{"formula": "reaction Cu(Me-amd)* → Cu* + Me-amd* on Al-terminated θ-CuAl2(001)", "case": "Me-amd: N,N'-dimethylacetamidinate", "xc": "harmonic transition-state theory on rev-vdW-DF2", "remark": "this method missed its lab check on barriers; no saddle, as the path falls straight to the products", "log10 of the forward rate constant in s⁻¹ (200 °C)": 7.9, "log10 of the forward rate constant in s⁻¹ (300 °C)": 8.5, "log10 of the forward rate constant in s⁻¹ (400 °C)": 9.0, "log10 of the reaction probability per collision from the gas (300 °C)": 0.0}
{"formula": "the reaction RhH(CO)2* + H* → Rh(CO)2* + H2* on Al/Rh-terminated RhAl(110)", "xc": "harmonic transition-state theory on rev-vdW-DF2", "remark": "this method missed its lab check on barriers", "log10 of the forward rate constant in s⁻¹ (200 °C, per site at unit coverages)": -7.5, "log10 of the forward rate constant in s⁻¹ (300 °C, per site at unit coverages)": -3.5, "log10 of the forward rate constant in s⁻¹ (400 °C, per site at unit coverages)": -0.7, "log10 of the backward rate constant in s⁻¹ (300 °C, per site at unit coverages)": -3.0}
{"formula": "the reaction acac* → CH3C(O)CHC(CH2)O* + H* on Ni(111)", "case": "acac: acetylacetonate", "xc": "harmonic transition-state theory on RPBE//rev-vdW-DF2", "log10 of the forward rate constant in s⁻¹ (200 °C)": 7.9, "log10 of the forward rate constant in s⁻¹ (300 °C)": 8.9, "log10 of the forward rate constant in s⁻¹ (400 °C)": 9.7, "log10 of the backward rate constant in s⁻¹ (300 °C, per site at unit coverages)": 8.4}
{"formula": "NCCN* → 2 CN* on Mo(321)", "xc": "harmonic transition-state theory on rev-vdW-DF2", "remark": "this method missed its lab check on barriers", "log10 of the forward rate constant in s⁻¹ (200 °C)": 13.0, "log10 of the forward rate constant in s⁻¹ (300 °C)": 13.1, "log10 of the forward rate constant in s⁻¹ (400 °C)": 13.1, "log10 of the backward rate constant in s⁻¹ (300 °C, per site at unit coverages)": 0.3}
{"formula": "CH3Cl* → CH3* + Cl* on the Al-terminated Al3Ta(110) surface", "xc": "harmonic transition-state theory on RPBE//rev-vdW-DF2", "log10 of the forward rate constant in s⁻¹ (200 °C)": 5.1, "log10 of the forward rate constant in s⁻¹ (300 °C)": 6.4, "log10 of the forward rate constant in s⁻¹ (400 °C)": 7.4, "log10 of the backward rate constant in s⁻¹ (300 °C, per site at unit coverages)": -8.9, "log10 of the reaction probability per collision from the gas (300 °C)": -8.7}
{"formula": "reaction MeCpH* → (MeCp)* + H* on Rh(211)", "case": "MeCpH: 1-methylcyclopentadiene", "xc": "harmonic transition-state theory on r²SCAN+rVV10//rev-vdW-DF2", "remark": "the same calculation in rev-vdW-DF2 missed its lab check on barriers; the slab's lower magnetic state isn't used", "log10 of the forward rate constant in s⁻¹ (200 °C)": 7.7, "log10 of the forward rate constant in s⁻¹ (300 °C)": 8.6, "log10 of the forward rate constant in s⁻¹ (400 °C)": 9.3, "log10 of the backward rate constant in s⁻¹ (300 °C, per site at unit coverages)": 4.4, "log10 of the reaction probability per collision from the gas (300 °C)": 0.0}
{"formula": "Al(N(CH3)2)2Br* → Al(N(CH3)2)2* + Br* on the Al/Sc-terminated Al3Sc(111) surface", "xc": "harmonic transition-state theory on rev-vdW-DF2", "remark": "this method missed its lab check on barriers", "log10 of the forward rate constant in s⁻¹ (200 °C)": 11.4, "log10 of the forward rate constant in s⁻¹ (300 °C)": 11.9, "log10 of the forward rate constant in s⁻¹ (400 °C)": 12.2, "log10 of the backward rate constant in s⁻¹ (300 °C, per site at unit coverages)": 9.3, "log10 of the reaction probability per collision from the gas (300 °C)": 0.0}
{"formula": "elementary step NH2* → NH* + H* on the Al-terminated (110) surface of γ-TiAl", "xc": "harmonic transition-state theory on rev-vdW-DF2", "remark": "this method missed its lab check on barriers", "log10 of the forward rate constant in s⁻¹ (200 °C)": 5.0, "log10 of the forward rate constant in s⁻¹ (300 °C)": 6.4, "log10 of the forward rate constant in s⁻¹ (400 °C)": 7.4, "log10 of the backward rate constant in s⁻¹ (300 °C, per site at unit coverages)": -0.4}